HSE06 hybrid DFT gives monoclinic As2 Ga6 N1 P1 Sb2 (space group Pm) (remark: doubtful: it includes the strain energy of another functional's geometry) a formation enthalpy of -0.2 eV atom⁻¹.

r2SCAN meta-GGA gives H_i (q = 0) in trigonal N1 Zr2 (space group P-3m1) (supercell size: 27 atoms, chemical potential limit: N-rich) a ΔE_f of -1.2 eV.

r²SCANh gives Ru substituting for Ir in Ca2IrNiO6 (space group C2/m) (1 in 4) (remark: doubtful: the moment doesn't fit the electron count, so bands are partly filled on this k-mesh) a theoretical gap between the highest occupied and lowest unoccupied levels of 0.000 eV, a M_tot per cell of 14 μ_B and a maximum atom-resolved spin moment of 1.805 μ_B.

r2SCAN meta-GGA predicts that Fe_V in trigonal C2 N3 Nb4 V1 (space group P3m1) (1 of 4 replaced) has a substitution energy of 2.4 eV.